Simulation summary

[PBEsol] C5Ti8 (R-3m, rhombohedral), biaxially strained by -0.5% in the (11-20) plane: strain perpendicular to the (11-20) plane = 0.251 %
[PBE] anatase titania, -2.25% [001] uniaxial strain, lateral dimensions fixed: wavenumber of the lowest-lying optical phonon at the Brillouin zone centre (negative if imaginary) = 128.2 cm^-1, one-third of the trace of the high-frequency dielectric tensor = 6.707, n∞ (orientational average) = 2.590, Δn (ne − no) = -0.113 [expt.: unstrained TiO2 (anatase, I41/amd): electronic permittivity 6.25 (at 600 nm), refractive index 2.6 (at 589 nm, single listed index), size of the birefringence 0.073 (at 589 nm)]
[PBEsol] β′-NbRu, +2.4% [110] uniaxial strain, lateral dimensions fixed (remark: doubtful): E(ε) − E(0) = 8.138 meV atom⁻¹
[EAM (force field)] CoPd (Pm-3m, cubic): total energy with respect to the P-6m2 structure = 17.87 meV atom⁻¹
[PBEsol] PbS4W (I41/a, tetragonal): calculated density = 5.863 g/cm^3, nearest-neighbor distance averaged over all atoms = 2.322 angstrom, a = 6.160 angstrom, lattice parameter c = 15.51 angstrom, average distance from the S site to its first coordination shell = 2.198 angstrom
[LDA] As4Fe4KSr (C2/m, monoclinic), -0.5% strain applied along the [001] axis: density of states within about 0.2 eV of the Fermi energy = 0.796 states/eV per atom
[r²SCAN] AgAuRe2O8 (I-4): ΔHf = -1.26 eV/atom
[r²SCAN] CaO6Sn2Sr (Pmma, orthorhombic), ordered, space group Pmma, 33% unlike pairs: mean atomic volume = 13.0 Å³ per atom
[r²SCAN] EuN2Sn (P3m1, trigonal) (remark: doubtful): electron spin polarization in an energy window around EF = 83.51 %
[r²SCAN] AgO2Y (P63/mmc, hexagonal) (remark: without LO-TO splitting): maximum zone-center phonon frequency (no LO-TO splitting) = 650 cm^-1
[PBEsol] hafnium titanate (C2/m, monoclinic), ordered, space group C2/m, 75% unlike pairs (remark: doubtful: it includes the strain energy of another functional's geometry): configurational energy relative to the ordered C2/m structure containing 25% unlike pairs = -18.16 meV atom⁻¹
[PBEsol] ClINi, ultrathin sheet (remark: doubtful): work function = 5.90 eV
[r²SCAN] ZnBi2SnO6 (R3): hole conductivity effective mass (directional harmonic mean) = 2.101 m0
[PET-MAD-S 1.6+D3(BJ) (machine-learned potential)] AlAs2Ga (Cm, monoclinic), P1 atomic arrangement: mean atomic volume = 22.5 Å³ per atom
[GW (G0W0@PBE)] cubic germanium monotelluride (Fm-3m, cubic) (remark: doubtful: the step to a band edge, which was taken from another method's bands, may not hold here): theoretical energy band gap = 0.35 eV [expt.: GeTe (amorphous): optical gap 0.7 eV (amorphous)]
[r²SCAN] hafnium orthosilicate (F-43m, cubic), constrained to the TiSiO4 lattice: theoretical energy band gap = 5.46 eV [expt.: unstrained HfSiO4 (amorphous): band gap 6.0 eV]
[PBE] ScSiZn (P-6m2, hexagonal), constrained to the ScAuSi lattice: density of states within about 0.4 eV of the Fermi energy = 0.497 states/eV per atom, highest Γ-point phonon frequency of the simulation cell = 307.8 cm^-1
[PBE] PdCr2RuP4 (P-3m1), +2.4% biaxial strain in the (0001) plane, other dimensions held: density of states within about 0.2 eV of the Fermi energy = 0.598 states/eV per atom, E(ε) − E(0) = 16.25 meV atom⁻¹, ⟨σ∥⟩ (tension positive) = 7.688 GPa
[mBJ] zirconium tetraiodide (P-43m, cubic), biaxially strained by +2% in the (001) plane (remark: doubtful): hole conductivity effective mass (directional harmonic mean) = 2.177 m0
[AM05] T-La2CuO4 (I4/mmm): density of states within about 0.2 eV of the Fermi energy = 0.178 states/eV per atom
[PBE] GaO3Sc (Cm, monoclinic): average distance from the Sc site to its first coordination shell = 2.091 angstrom
[PBE+D3(BJ)] F6HgPb (P4/mmm, tetragonal): a = 4.360 angstrom, lattice parameter c = 9.037 angstrom, calculated density = 5.043 g/cm^3, nearest-neighbor distance averaged over all atoms = 2.139 angstrom
[PW91] LiIrGa2 (Fm-3m): density of states within about 0.2 eV of the Fermi energy = 0.420 states/eV per atom, mean Fermi velocity ⟨vF⟩ = 7.633 10⁵ m/s
[PBE] TiPt2NiSi4 (Pm), +2.25% uniaxial strain along [010], other dimensions held: theoretical energy band gap = 0.00 eV